DFT-r2SCAN gives S_O in m-HfO2 a metastable E(5+/4+) - E_VBM of -0.29 eV, a metastable E(4+/3+) - E_VBM of 1.09 eV, a metastable E(3+/2+) - E_VBM of 0.25 eV, a metastable E(2+/1+) - E_VBM of 1.58 eV and a metastable E(1+/0) - E_VBM of 0.88 eV.

DFT-HSE06 predicts that S on O's site next to interstitial Cu in alpha-quartz SiO2 (P3221) (remark: the host may rearrange around S_O–Cu_i(-1)) has a metastable E(0/1-) - E_VBM of 5.25 eV and a metastable E_CBM - E(0/1-) of 2.54 eV.

DFT-r2SCAN gives a N_O-Be_Ga pair in β-Ga2O3 (remark: Be_Ga–N_O(+6) has rearranged away from the named sites; the host may rearrange around Be_Ga–N_O(+6); Be_Ga–N_O(+6) may not be converged) a metastable E(6+/5+) - E_VBM of -0.17 eV.